At the r²SCAN+rVV10 level, a free-standing (111) slab of monoclinic (P21/c) Hf0.5Zr0.5O2 with 6 cation layers (Hf and Zr in alternate planes, bare, doped with 1 Ti for Hf per 49 Å² cell, dopants in the middle layers) (remark: not checked against measurements) shows a mean Δ bond vector, doped vs undoped, cation layer 1 from the surface, symmetrized over both faces of 0.01 Å, a mean Δ bond vector, doped vs undoped, cation layer 2 from the surface, symmetrized over both faces of 0.03 Å and a mean Δ bond vector, doped vs undoped, cation layer 3 from the surface, symmetrized over both faces of 0.05 Å.
At the r²SCAN+rVV10 level, a free-standing (-111) slab of monoclinic (P21/c) ZrO2 with 6 cation layers (bare film, 1 Zr replaced by Al with 1 H at interstitial sites per 44 Å², dopants in the first cation layer) (remark: not checked against measurements) shows a mean change on doping in the bond vectors of cation layer 1, counted from the face near the dopants of 0.39 Å, a mean change on doping in the bond vectors of cation layer 2, counted from the face near the dopants of 0.18 Å, a mean change on doping in the bond vectors of cation layer 3, counted from the face near the dopants of 0.07 Å, a mean change on doping in the bond vectors of cation layer 4, counted from the face near the dopants of 0.04 Å, a mean change on doping in the bond vectors of cation layer 5, counted from the face near the dopants of 0.02 Å and a mean change on doping in the bond vectors of cation layer 6, counted from the face near the dopants of 0.01 Å.
At the r²SCAN+rVV10 level, an isolated slab with 6 metal-atom layers built from bulk ferroelectric Pca21 Hf0.5Zr0.5O2 in the (001) orientation (polar axis c, Hf and Zr in alternate planes, 1×2 cell, with 2 × (OH⁻ added on the positive face and H⁺ added on the negative face), doped with 1 Si for Hf per 53 Å² cell, dopants in the outermost cation layer at the polarization's positive face) (remark: not checked against measurements) shows a mean Δ bond vector, doped vs undoped, cation layer 1 from the positive end of the polarization of 0.23 Å, a mean Δ bond vector, doped vs undoped, cation layer 2 from the positive end of the polarization of 0.11 Å, a mean Δ bond vector, doped vs undoped, cation layer 3 from the positive end of the polarization of 0.04 Å, a mean Δ bond vector, doped vs undoped, cation layer 4 from the positive end of the polarization of 0.01 Å, a mean Δ bond vector, doped vs undoped, cation layer 5 from the positive end of the polarization of 0.01 Å and a mean Δ bond vector, doped vs undoped, cation layer 6 from the positive end of the polarization of 0.00 Å.
At the r²SCAN+rVV10 level, an isolated slab with 6 metal-atom layers built from bulk ferroelectric Pca21 HfO2 in the (100) orientation (polar c axis, 1×2 surface cell (51 Å²), unpassivated, 2 Gd_Hf + 1 V_O per cell, Gd in the subsurface (second) cation layer) (remark: not checked against measurements) shows a mean change on doping in the bond vectors of cation layer 1, counted from the face near the dopants of 0.41 Å, a mean change on doping in the bond vectors of cation layer 2, counted from the face near the dopants of 0.34 Å, a mean change on doping in the bond vectors of cation layer 3, counted from the face near the dopants of 0.12 Å, a mean change on doping in the bond vectors of cation layer 4, counted from the face near the dopants of 0.03 Å, a mean change on doping in the bond vectors of cation layer 5, counted from the face near the dopants of 0.01 Å and a mean change on doping in the bond vectors of cation layer 6, counted from the face near the dopants of 0.00 Å.
According to r²SCAN+rVV10, a free-standing (-111) slab of monoclinic (P21/c) ZrO2 with 6 cation layers (bare, 1 Ce substituting Zr per 44 Å² of cell area, dopants in the first cation layer at the surface) (remark: not checked against measurements) has a mean change on doping in the bond vectors of cation layer 1, counted from the face near the dopants of 0.14 Å, a mean change on doping in the bond vectors of cation layer 2, counted from the face near the dopants of 0.03 Å, a mean change on doping in the bond vectors of cation layer 3, counted from the face near the dopants of 0.01 Å, a mean change on doping in the bond vectors of cation layer 4, counted from the face near the dopants of 0.00 Å, a mean change on doping in the bond vectors of cation layer 5, counted from the face near the dopants of 0.00 Å and a mean change on doping in the bond vectors of cation layer 6, counted from the face near the dopants of 0.01 Å.
According to r²SCAN+rVV10, a free-standing (-111) slab of monoclinic (P21/c) HfO2 with 6 cation layers (clean, 1 Y-for-Hf substitution and 1 H interstitial per surface cell of 44 Å², dopants in the second cation layer) (remark: not checked against measurements) has a mean change on doping in the bond vectors of cation layer 1, counted from the face near the dopants of 0.05 Å, a mean change on doping in the bond vectors of cation layer 2, counted from the face near the dopants of 0.13 Å, a mean change on doping in the bond vectors of cation layer 3, counted from the face near the dopants of 0.08 Å, a mean change on doping in the bond vectors of cation layer 4, counted from the face near the dopants of 0.03 Å, a mean change on doping in the bond vectors of cation layer 5, counted from the face near the dopants of 0.01 Å and a mean change on doping in the bond vectors of cation layer 6, counted from the face near the dopants of 0.00 Å.
According to r²SCAN+rVV10, an unsupported (101) nanosheet comprising 6 cationic layers of t-ZrO2 (P42/nmc) (a × b × c = 3.6 × 3.6 × 5.2 Å for indexing, unterminated, 1 Si_Zr in a 45 Å² surface cell, dopants in the surface-most cation layer) (remark: not checked against measurements) has a mean change on doping in the bond vectors of cation layer 1, counted from the face near the dopants of 0.46 Å, a mean change on doping in the bond vectors of cation layer 2, counted from the face near the dopants of 0.17 Å, a mean change on doping in the bond vectors of cation layer 3, counted from the face near the dopants of 0.05 Å, a mean change on doping in the bond vectors of cation layer 4, counted from the face near the dopants of 0.01 Å, a mean change on doping in the bond vectors of cation layer 5, counted from the face near the dopants of 0.01 Å and a mean change on doping in the bond vectors of cation layer 6, counted from the face near the dopants of 0.01 Å.
According to r²SCAN+rVV10, a free-standing (101) film of 6 cation layers cut from tetragonal (P42/nmc) ZrO2 (indexed on a 3.6 × 3.6 × 5.2 Å cell, bare, doped with 1 Ba for Zr and 1 O vacancy per 45 Å² cell, dopants in the middle layers) (remark: not checked against measurements; includes the doped film's leaving its phase) has a mean Δ bond vector, doped vs undoped, cation layer 1 from the surface, symmetrized over both faces of 0.33 Å, a mean Δ bond vector, doped vs undoped, cation layer 2 from the surface, symmetrized over both faces of 0.35 Å and a mean Δ bond vector, doped vs undoped, cation layer 3 from the surface, symmetrized over both faces of 0.49 Å.
According to r²SCAN+rVV10, a free-standing (001) slab of monoclinic (P21/c) HfO2 with 6 cation layers (p(2×1), clean surfaces, 2 La on Hf sites plus 1 O vacancy per 53 Å², dopants one cation layer below the surface) (remark: not checked against measurements) has a mean change on doping in the bond vectors of cation layer 1, counted from the face near the dopants of 0.50 Å, a mean change on doping in the bond vectors of cation layer 2, counted from the face near the dopants of 0.58 Å, a mean change on doping in the bond vectors of cation layer 3, counted from the face near the dopants of 0.14 Å, a mean change on doping in the bond vectors of cation layer 4, counted from the face near the dopants of 0.05 Å, a mean change on doping in the bond vectors of cation layer 5, counted from the face near the dopants of 0.02 Å and a mean change on doping in the bond vectors of cation layer 6, counted from the face near the dopants of 0.01 Å.
At the r²SCAN+rVV10 level, a free-standing (101) film of 6 cation layers cut from anatase (I41/amd) TiO2 (2×1 cell, bare, doped with 1 Al for Ti and 1 F for O per 39 Å² cell, dopants in the outermost cation layer) (remark: not checked against measurements) shows a mean change on doping in the bond vectors of cation layer 1, counted from the face near the dopants of 0.12 Å, a mean change on doping in the bond vectors of cation layer 2, counted from the face near the dopants of 0.06 Å, a mean change on doping in the bond vectors of cation layer 3, counted from the face near the dopants of 0.02 Å, a mean change on doping in the bond vectors of cation layer 4, counted from the face near the dopants of 0.01 Å, a mean change on doping in the bond vectors of cation layer 5, counted from the face near the dopants of 0.01 Å and a mean change on doping in the bond vectors of cation layer 6, counted from the face near the dopants of 0.00 Å.
According to r²SCAN+rVV10, an isolated slab with 6 metal-atom layers built from bulk ferroelectric Pca21 Hf0.5Zr0.5O2 in the (100) orientation (polar axis c, Hf and Zr in alternate planes, 1×2 cell, bare, doped with 1 Y for Hf and 1 interstitial H per 51 Å² cell, dopants in the middle layers) (remark: not checked against measurements; the doped film is only metastable) has an average change in bond vectors upon doping, cation layer 1 counted from the side whose vacuum level is higher before doping of 0.16 Å, an average change in bond vectors upon doping, cation layer 2 counted from the side whose vacuum level is higher before doping of 0.23 Å, an average change in bond vectors upon doping, cation layer 3 counted from the side whose vacuum level is higher before doping of 0.16 Å, an average change in bond vectors upon doping, cation layer 4 counted from the side whose vacuum level is higher before doping of 0.06 Å, an average change in bond vectors upon doping, cation layer 5 counted from the side whose vacuum level is higher before doping of 0.02 Å and an average change in bond vectors upon doping, cation layer 6 counted from the side whose vacuum level is higher before doping of 0.01 Å.
According to r²SCAN+rVV10, a free-standing (101) film of 6 cation layers cut from tetragonal (P42/nmc) HfO2 (indexed on a 3.6 × 3.6 × 5.2 Å cell, with 2 H2O taken up on each face, doped with 1 Ti for Hf per 45 Å² cell, dopants in the second cation layer at the face with the lower vacuum level before doping) (remark: not checked against measurements; the doped film is only metastable; sensitive to the arrangement of H) has an average change in bond vectors upon doping, cation layer 1 counted from the side whose vacuum level is higher before doping of 0.04 Å, an average change in bond vectors upon doping, cation layer 2 counted from the side whose vacuum level is higher before doping of 0.09 Å, an average change in bond vectors upon doping, cation layer 3 counted from the side whose vacuum level is higher before doping of 0.13 Å, an average change in bond vectors upon doping, cation layer 4 counted from the side whose vacuum level is higher before doping of 0.12 Å, an average change in bond vectors upon doping, cation layer 5 counted from the side whose vacuum level is higher before doping of 0.17 Å and an average change in bond vectors upon doping, cation layer 6 counted from the side whose vacuum level is higher before doping of 0.13 Å.
At the r²SCAN+rVV10 level, a free-standing (001) slab of monoclinic (P21/c) HfO2 with 6 cation layers (2×1 cell, bare, doped with 1 N for O and 1 F for O per 53 Å² cell, dopants in the outermost cation layer) (remark: not checked against measurements) shows a mean change on doping in the bond vectors of cation layer 1, counted from the face near the dopants of 0.16 Å, a mean change on doping in the bond vectors of cation layer 2, counted from the face near the dopants of 0.07 Å, a mean change on doping in the bond vectors of cation layer 3, counted from the face near the dopants of 0.03 Å, a mean change on doping in the bond vectors of cation layer 4, counted from the face near the dopants of 0.01 Å, a mean change on doping in the bond vectors of cation layer 5, counted from the face near the dopants of 0.01 Å and a mean change on doping in the bond vectors of cation layer 6, counted from the face near the dopants of 0.00 Å.
According to r²SCAN+rVV10, a free-standing (-111) slab of monoclinic (P21/c) ZrO2 with 6 cation layers (clean film with 2 Dy on the Zr sublattice and 1 O vacancy per cell (A = 44 Å²), Dy in the center layers) (remark: not checked against measurements) has a mean Δ bond vector, doped vs undoped, cation layer 1 from the surface, symmetrized over both faces of 0.10 Å, a mean Δ bond vector, doped vs undoped, cation layer 2 from the surface, symmetrized over both faces of 0.14 Å and a mean Δ bond vector, doped vs undoped, cation layer 3 from the surface, symmetrized over both faces of 0.27 Å.
According to r²SCAN+rVV10, a free-standing (110) film of 6 cation layers cut from rutile (P42/mnm) SnO2 (2×1 cell, bare, doped with 2 Ga for Sn and 1 O vacancy per 43 Å² cell, dopants in the second cation layer) (remark: not checked against measurements) has a mean change on doping in the bond vectors of cation layer 1, counted from the face near the dopants of 0.11 Å, a mean change on doping in the bond vectors of cation layer 2, counted from the face near the dopants of 0.51 Å, a mean change on doping in the bond vectors of cation layer 3, counted from the face near the dopants of 0.05 Å, a mean change on doping in the bond vectors of cation layer 4, counted from the face near the dopants of 0.01 Å, a mean change on doping in the bond vectors of cation layer 5, counted from the face near the dopants of 0.00 Å and a mean change on doping in the bond vectors of cation layer 6, counted from the face near the dopants of 0.01 Å.
At the r²SCAN+rVV10 level, an isolated slab with 6 metal-atom layers built from bulk antipolar Pbca HfO2 in the (001) orientation (indexed with a = 10.0 Å, b = 5.2 Å, c = 5.0 Å, no adsorbates, Al-doped in the second cation layer, 2 Al on Hf sites and 1 O vacancy per 52 Å² cell) (remark: not checked against measurements; includes a move of the O vacancy to the surface) shows a mean change on doping in the bond vectors of cation layer 1, counted from the face near the dopants of 0.62 Å, a mean change on doping in the bond vectors of cation layer 2, counted from the face near the dopants of 0.62 Å, a mean change on doping in the bond vectors of cation layer 3, counted from the face near the dopants of 0.14 Å, a mean change on doping in the bond vectors of cation layer 4, counted from the face near the dopants of 0.02 Å, a mean change on doping in the bond vectors of cation layer 5, counted from the face near the dopants of 0.01 Å and a mean change on doping in the bond vectors of cation layer 6, counted from the face near the dopants of 0.01 Å.
At the r²SCAN+rVV10 level, a free-standing (101) film of 6 cation layers cut from tetragonal (P42/nmc) ZrO2 (indexed on a 3.6 × 3.6 × 5.2 Å cell, 1×2 cell, bare, doped with 2 La for Zr and 1 O vacancy per 91 Å² cell, dopants in the outermost cation layer) (remark: not checked against measurements) shows a mean change on doping in the bond vectors of cation layer 1, counted from the face near the dopants of 0.45 Å, a mean change on doping in the bond vectors of cation layer 2, counted from the face near the dopants of 0.23 Å, a mean change on doping in the bond vectors of cation layer 3, counted from the face near the dopants of 0.09 Å, a mean change on doping in the bond vectors of cation layer 4, counted from the face near the dopants of 0.04 Å, a mean change on doping in the bond vectors of cation layer 5, counted from the face near the dopants of 0.03 Å and a mean change on doping in the bond vectors of cation layer 6, counted from the face near the dopants of 0.04 Å.